Calculated properties

SeO2 [Pmc21] by evGW@r2SCAN -> energy at which optical absorption first reaches 10 per micrometre 6.916 eV, R at 589 nm 9.864 %, real part of the complex refractive index at 589 nm 1.916, 589 nm extinction coefficient 0.000, real part of the complex refractive index at 193 nm 2.481, 193 nm extinction coefficient 0.000 [observed: SeO2 (P42/mbc): refractive index = 1.76 (at 589 nm)]
3R-CuLaO₂ by HSE06 -> energy at which optical absorption first reaches 10 per micrometre 4.328 eV, R at 589 nm 13.30 %, real part of the complex refractive index at 589 nm 2.148, 589 nm extinction coefficient 0.000, real part of the complex refractive index at 193 nm 1.892, 193 nm extinction coefficient 0.671
orthorhombic bismuth metasilicate [Cmc2₁] by M06-HF -> energy at which optical absorption first reaches 10 per micrometre 11.58 eV, R at 589 nm 7.070 %, real part of the complex refractive index at 589 nm 1.724, 589 nm extinction coefficient 0.000, real part of the complex refractive index at 193 nm 1.826, 193 nm extinction coefficient 0.000
V₂MgCa₂O₈ [R-3m] by r2SCAN -> energy at which optical absorption first reaches 10 per micrometre 4.090 eV, R at 589 nm 13.70 %, real part of the complex refractive index at 589 nm 2.175, 589 nm extinction coefficient 0.000, real part of the complex refractive index at 193 nm 1.950, 193 nm extinction coefficient 0.937
Zn₈Hg₂S₂Te₅Se₃ [C2] by PBEsol -> energy at which optical absorption first reaches 10 per micrometre 1.752 eV, R at 589 nm 30.24 %, real part of the complex refractive index at 589 nm 3.346, 589 nm extinction coefficient 0.546, real part of the complex refractive index at 193 nm 1.720, 193 nm extinction coefficient 2.404
BeMgGe₂P₄ [C2] by HSE06 -> energy at which optical absorption first reaches 10 per micrometre 2.996 eV, R at 589 nm 27.15 %, real part of the complex refractive index at 589 nm 3.176, 589 nm extinction coefficient 0.005, real part of the complex refractive index at 193 nm 2.179, 193 nm extinction coefficient 2.663
YMoN3 [C2/c] by HSE06 -> energy at which optical absorption first reaches 10 per micrometre 3.290 eV, R at 589 nm 23.54 %, real part of the complex refractive index at 589 nm 2.885, 589 nm extinction coefficient 0.000, real part of the complex refractive index at 193 nm 2.258, 193 nm extinction coefficient 1.538
Ca₃V₂O₈ (calcium orthovanadate) [R-3m] by HSE06 -> energy at which optical absorption first reaches 10 per micrometre 5.487 eV, R at 589 nm 10.64 %, real part of the complex refractive index at 589 nm 1.968, 589 nm extinction coefficient 0.000, real part of the complex refractive index at 193 nm 1.971, 193 nm extinction coefficient 0.598 [observed: Ca3V2O8 (R3c): refractive index = 1.89 (single crystal, about 2% Nd)]
ScNbO₄ (scandium niobate) [Cmcm] by PBEsol -> energy at which optical absorption first reaches 10 per micrometre 4.410 eV, R at 589 nm 14.67 %, real part of the complex refractive index at 589 nm 2.242, 589 nm extinction coefficient 0.000, real part of the complex refractive index at 193 nm 2.231, 193 nm extinction coefficient 1.369
AgNa₂AsS₄ [Pmn2₁] by M08-HX -> energy at which optical absorption first reaches 10 per micrometre 5.417 eV, R at 589 nm 10.32 %, real part of the complex refractive index at 589 nm 1.947, real part of the complex refractive index at 193 nm 2.155, 193 nm extinction coefficient 0.379
V₂NbTaPbO₁₁ [R3m] by HSE06 -> energy at which optical absorption first reaches 10 per micrometre 4.670 eV, R at 589 nm 12.26 %, real part of the complex refractive index at 589 nm 2.077, 589 nm extinction coefficient 0.000, real part of the complex refractive index at 193 nm 2.301, 193 nm extinction coefficient 1.260
CdMg4O5 [I-4] by N12 -> energy at which optical absorption first reaches 10 per micrometre 3.543 eV, R at 589 nm 10.10 %, real part of the complex refractive index at 589 nm 1.932, 589 nm extinction coefficient 0.000, real part of the complex refractive index at 193 nm 2.116, 193 nm extinction coefficient 0.301
Mg4SeO3 [Pm-3m] by r2SCAN -> energy at which optical absorption first reaches 10 per micrometre 5.191 eV, R at 589 nm 11.05 %, real part of the complex refractive index at 589 nm 1.996, 589 nm extinction coefficient 0.000, real part of the complex refractive index at 193 nm 2.815, 193 nm extinction coefficient 0.724
K2LiAgTiS4 [P1] by mBEEF -> energy at which optical absorption first reaches 10 per micrometre 2.660 eV, R at 589 nm 17.78 %, real part of the complex refractive index at 589 nm 2.423, 589 nm extinction coefficient 0.266, real part of the complex refractive index at 193 nm 1.791, 193 nm extinction coefficient 1.201
SnSO [P2₁3] by HSE06 -> energy at which optical absorption first reaches 10 per micrometre 2.425 eV, R at 589 nm 26.27 %, real part of the complex refractive index at 589 nm 3.060, real part of the complex refractive index at 193 nm 3.045, 193 nm extinction coefficient 0.821
ordered Ga₀.₄Al₀.₆P [Cm] by HSE06 -> energy at which optical absorption first reaches 10 per micrometre 3.839 eV, R at 589 nm 24.99 %, real part of the complex refractive index at 589 nm 2.999, 589 nm extinction coefficient 0.000, real part of the complex refractive index at 193 nm 2.272, 193 nm extinction coefficient 3.082